First-principles data

With DFT (r2SCAN), we obtain for an In atom (bonded to 7 O; to 6 O without the defect; 2.60 Å from the defect) at interstitial H (charge -1; as a hydroxyl; nearest metals In at 2.6 Å, In at 2.6 Å, In at 2.6 Å, Ga at 2.8 Å and In at 2.9 Å) in amorphous In-Ga oxide (In:Ga = 2:1) (remark: not checked against measurements; a learned potential made the glass; it may ionize in a larger cell; metals trap two of the electrons, and in HSE06 such forms are almost never as stable as charge +1; without the cell's charged background, about 0.2 eV higher per unit of positive charge; with the core hole its sign may differ) an In 1s binding energy shift without final-state effects, relative to the In average in the defect-free film of 0.11 eV and an In 1s binding energy shift in the initial-state approximation, relative to the same atom without the defect of -0.17 eV.
With DFT (r2SCAN), we obtain for an In atom (bonded to 6 O; 3.49 Å from the defect) at interstitial H (charge -1; as H on metal; nearest metals Zn at 1.6 Å, Zn at 1.7 Å, Zn at 2.8 Å, Zn at 2.8 Å and Ga at 3.0 Å) in amorphous In-Ga-Zn oxide (In:Ga:Zn = 2:1:3) (remark: not checked against measurements; a learned potential made the glass; usually not the lowest form at this charge; without the cell's charged background, about 0.2 eV higher per unit of positive charge; with the core hole its sign may differ) an In 1s binding energy shift without final-state effects, relative to the In average in the defect-free film of 0.04 eV and an In 1s binding energy shift in the initial-state approximation, relative to the same atom without the defect of -0.03 eV.
Calculations on an In atom (bonded to 6 O; 2.66 Å from the defect) at interstitial H (charge -1; as a hydroxyl; nearest metals Ga at 2.5 Å, In at 2.7 Å, Ga at 2.7 Å, Ga at 2.9 Å and Ga at 2.9 Å) in amorphous In-Ga-O with In:Ga = 1:5 with DFT (r2SCAN) (remark: not checked against measurements; a learned potential made the glass; metals trap two of the electrons, and in HSE06 such forms are almost never as stable as charge +1; without the cell's charged background, about 0.2 eV higher per unit of positive charge; with the core hole its sign may differ) yield an In 1s binding energy shift without final-state effects, relative to the In average in the defect-free film of -0.09 eV and an In 1s binding energy shift in the initial-state approximation, relative to the same atom without the defect of 0.01 eV.
Calculations on an In atom (bonded to 5 O; to 6 O without the defect; 2.48 Å from the defect) at an O vacancy holding one H (charge -1; as H on metal; the missing O was bonded to 3 In; nearest metals In at 1.7 Å, In at 2.3 Å, In at 2.5 Å, In at 3.0 Å and In at 3.0 Å) in amorphous In-Zn-O with In:Zn = 2:1 with DFT (r2SCAN) (remark: not checked against measurements; a learned potential made the glass; the structure isn't a minimum in HSE06; it may ionize in a larger cell; metals trap two of the electrons, and in HSE06 such forms are almost never as stable as charge +1; without the cell's charged background, about 0.2 eV higher per unit of positive charge; with the core hole its sign may differ) yield an In 1s binding energy shift without final-state effects, relative to the In average in the defect-free film of 0.20 eV and an In 1s binding energy shift in the initial-state approximation, relative to the same atom without the defect of 0.32 eV.
With DFT (r2SCAN), we obtain for an In atom (bonded to 5 O; to 6 O without the defect; 3.01 Å from the defect) at an O vacancy (charge 0; the missing O was bonded to 2 In and 1 Zn; nearest metals Zn at 1.7 Å, In at 2.1 Å, In at 2.5 Å, Zn at 2.7 Å and In at 3.0 Å) in amorphous In-Zn-O with In:Zn = 5:1 (remark: not checked against measurements; a learned potential made the glass; it may ionize in a larger cell; with the core hole its sign may differ) an In 1s binding energy shift without final-state effects, relative to the In average in the defect-free film of 0.01 eV and an In 1s binding energy shift in the initial-state approximation, relative to the same atom without the defect of 0.19 eV.
Calculations on an In atom (neighbours O at 2.07, 2.12, 2.19, 2.26, 2.29 and 2.35 Å; nearest metal Zn at 3.17 Å) in a-In–Ga–Zn–O with cation ratio In:Ga:Zn = 3:1:1 (quenched sample no. 7, free of defects) with DFT (r2SCAN) (remark: not checked against measurements; a learned potential made the glass) yield an In 1s binding energy shift without final-state effects, relative to the In average in the defect-free film of -0.10 eV.
With DFT (r2SCAN), we obtain for an In atom (bonded to 5 O; 3.22 Å from the defect) at interstitial H (charge -1; as H on metal; nearest metals In at 1.7 Å, In at 3.1 Å, In at 3.1 Å, In at 3.2 Å and In at 3.5 Å) in amorphous In2O3 (remark: not checked against measurements; a learned potential made the glass; usually not the lowest form at this charge; includes a lasting rearrangement of the glass; without the cell's charged background, about 0.2 eV higher per unit of positive charge; with the core hole its sign may differ) an In 1s binding energy shift without final-state effects, relative to the In average in the defect-free film of 0.21 eV and an In 1s binding energy shift in the initial-state approximation, relative to the same atom without the defect of -0.03 eV.
Calculations on an In atom (bonded to 7 O; to 6 O without the defect; 3.94 Å from the defect) at interstitial H (charge -1; as H on metal; nearest metals Zn at 1.7 Å, In at 1.9 Å, In at 3.1 Å, Zn at 3.2 Å and In at 3.2 Å) in a-In–Ga–Zn–O with cation ratio In:Ga:Zn = 4:1:1 with DFT (r2SCAN) (remark: not checked against measurements; a learned potential made the glass; usually not the lowest form at this charge; without the cell's charged background, about 0.2 eV higher per unit of positive charge; with the core hole its sign may differ) yield an In 1s binding energy shift without final-state effects, relative to the In average in the defect-free film of 0.07 eV and an In 1s binding energy shift in the initial-state approximation, relative to the same atom without the defect of 0.12 eV.
Calculations on an In atom (bonded to 4 O and 1 H; to 5 O without the defect; 1.77 Å from the defect) at interstitial H (charge -1; as H on metal; nearest metals Ga at 1.7 Å, In at 1.8 Å, Zn at 3.0 Å, In at 3.0 Å and Zn at 3.1 Å) in a-In–Ga–Zn–O with cation ratio In:Ga:Zn = 2:1:2 with DFT (r2SCAN) (remark: not checked against measurements; a learned potential made the glass; usually not the lowest form at this charge; includes a lasting rearrangement of the glass; without the cell's charged background, about 0.2 eV higher per unit of positive charge; with the core hole its sign may differ) yield an In 1s binding energy shift without final-state effects, relative to the In average in the defect-free film of 0.41 eV and an In 1s binding energy shift in the initial-state approximation, relative to the same atom without the defect of 0.05 eV.
With DFT (r2SCAN), we obtain for an In atom (bonded to 5 O; 3.50 Å from the defect) at an O vacancy (charge +2; the missing O was bonded to 2 In, 1 Ga and 1 Zn; nearest metals In at 2.0 Å, Ga at 2.1 Å, In at 2.6 Å, Zn at 2.8 Å and Zn at 3.2 Å) in amorphous In-Ga-Zn oxide (In:Ga:Zn = 3:1:2) (remark: not checked against measurements; a learned potential made the glass; includes a lasting rearrangement of the glass; without the cell's charged background, about 0.2 eV higher per unit of positive charge; with the core hole its sign may differ) an In 1s binding energy shift without final-state effects, relative to the In average in the defect-free film of 0.01 eV and an In 1s binding energy shift in the initial-state approximation, relative to the same atom without the defect of 0.02 eV.